First-principles data

With r²SCAN+rVV10 with HSE06 band edges, we obtain for titanium incorporated on the niobium sublattice (Ti_Nb) in Ag3NbSe2S2 (space group Cmm2) (optimal growth conditions for forming the defect) a defect formation energy at the valence band maximum (q = 0) of 1.02 eV and a defect formation energy at the valence band maximum (q = -1) of 1.32 eV.

With r²SCAN+rVV10 with HSE06 band edges, we obtain for hydrogen at an interstitial site (H_i) in Sr3AlAs3 (space group Cmce) (optimal growth conditions for forming the defect) a defect formation energy at the valence band maximum (q = +1) of 0.41 eV and a defect formation energy at the valence band maximum (q = -1) of 2.47 eV.

With r²SCAN with HSE06 band edges, we obtain for Sc on Ga's site in ScGa7N8 (space group Cm) (site 2a at 0.09 0 0.67, in the growth that favours it most) a defect formation energy at the valence band maximum (q = 0) of 0.95 eV.

With r²SCAN with HSE06 band edges, we obtain for a phosphorus vacancy (V_P) in sodium monophosphide (space group P212121) (4a site at x = 0.15, y = 0.18, z = 0.12, growth conditions giving the lowest defect formation energy) a defect formation energy at the valence band maximum (q = +1) of 0.30 eV.

With r²SCAN+rVV10 with HSE06 band edges, we obtain for carbon incorporated on the oxygen sublattice (C_O) in PtOF2 (space group Pca21) (equilibrated with the crystal's decomposition phases) (remark: further charges may be stable) a defect formation energy at the valence band maximum (q = 0) of 4.39 eV.

With r²SCAN+rVV10 with HSE06 band edges, we obtain for a magnesium vacancy (V_Mg) in ordered Mg0.4Cd0.6Se (space group I-4m2) (optimal growth conditions for forming the defect) a defect formation energy at the valence band maximum (q = +4) of 2.01 eV, a defect formation energy at the valence band maximum (q = +3) of 1.46 eV, a defect formation energy at the valence band maximum (q = +2) of 1.35 eV, a defect formation energy at the valence band maximum (q = +1) of 2.22 eV, a defect formation energy at the valence band maximum (q = 0) of 2.60 eV and a defect formation energy at the valence band maximum (q = -1) of 3.00 eV.

Calculations on fluorine incorporated on the oxygen sublattice (F_O) in InGeO3 (space group P-31m) (optimal growth conditions for forming the defect) with r²SCAN with HSE06 band edges (remark: further charges may be stable) yield a defect formation energy at the valence band maximum (q = +1) of -1.36 eV and a defect formation energy at the valence band maximum (q = -1) of 4.48 eV.

With r²SCAN+rVV10 with HSE06 band edges, we obtain for antisite cadmium on the magnesium sublattice (Cd_Mg) in Mg2CdTe3 (space group Cc) (4a site at x = 0, y = 0.08, z = 0, growth conditions giving the lowest defect formation energy) a defect formation energy at the valence band maximum (q = +2) of 0.51 eV and a defect formation energy at the valence band maximum (q = 0) of -0.01 eV.